{"formula": "Pt3AuSn8", "sg": "R-3", "xc": "PET-MAD-S 1.6 (machine-learned potential)", "formation energy from the elements [eV/atom]": -0.29}
{"formula": "RuCoNi", "sg": "#156", "xc": "SevenNet-0 (machine-learned potential)", "lowest zone-center optical phonon frequency (negative if imaginary) [1/cm]": 45.61}
{"formula": "MnIrPt6", "sg": "#139", "case": "(001) in-plane biaxial strain of +1.2%", "xc": "DFT-r2SCAN", "mean atomic volume [A^3/atom]": 15.1}
{"formula": "Ag7AuCd2Sb", "sg": "#8", "xc": "MACE-MPA-0 (machine-learned potential)", "mean atomic volume [A^3/atom]": 19.2}
{"formula": "V2Cu3Pd3", "sg": "#69", "xc": "DFT-PBEsol", "electronic density of states near the Fermi level (within about 0.2 eV) [states/eV per atom]": 1.090, "spin polarization near EF [%]": 86.50, "VRH shear modulus G [GPa]": 63.47, "VRH-averaged elastic modulus E [GPa]": 170.4, "largest atomic spin magnetic moment [μB]": 1.991, "Poisson's ratio (Voigt–Reuss–Hill average)": 0.342}
{"formula": "ordered In4SbAs0.5P1.5", "sg": "#6", "xc": "DFT-HSE06", "formation energy from the elements [eV/atom]": -0.05}
{"formula": "Cr3PtAu4", "sg": "#10", "xc": "PBEsol+DMFT", "theoretical band gap [eV]": 0.00}
{"formula": "laitakarite (Bi4Se3)", "sg": "R-3m", "case": "-1.2% uniaxial strain along [11-20]", "xc": "PET-MAD-S 1.6+D3(BJ) (machine-learned potential)", "elastic strain energy [meV atom⁻¹]": 0.429, "uniaxial tensile stress (negative in compression) [GPa]": -0.393}
{"formula": "NbIr2Co", "sg": "#38", "xc": "DFT-HSE06", "formation energy from the elements [eV/atom]": -0.40}
{"formula": "Ni2Cu", "sg": "#164", "case": "(0001) in-plane biaxial strain of -1.5%", "xc": "DFT-PBEsol", "strain perpendicular to the (0001) plane [%]": 0.952}
{"formula": "Ba3Ti2O7", "sg": "Imm2", "case": "-1% biaxial strain in the (010) plane", "xc": "rSCAN", "electron band mass [mₑ]": 0.75}
{"formula": "La2FeIr4Ga3", "sg": "#115", "xc": "PBEsol+DMFT", "remark": "not the ground state", "largest persistent d-electron local moment in the paramagnet [μB]": 2.443, "largest unscreened (instantaneous) d-shell local moment [μB]": 2.701}
{"formula": "VNi", "sg": "#129", "xc": "PET-OMat-S (machine-learned potential)", "remark": "without LO-TO splitting", "maximum zone-center phonon frequency (no LO-TO splitting) [1/cm]": 315}
{"formula": "FePtNi4", "sg": "#12", "xc": "EAM (force field)", "lowest zone-center optical phonon frequency (negative if imaginary) [1/cm]": 118.4}
{"formula": "VTl2F4", "sg": "#139", "case": "(110) in-plane biaxial strain of -1%", "xc": "DFT-r2SCAN", "mean atomic volume [A^3/atom]": 16.9}
{"formula": "delafossite ScAgO2", "xc": "SevenNet-l3i5 (machine-learned potential)", "mean atomic volume [A^3/atom]": 14.2}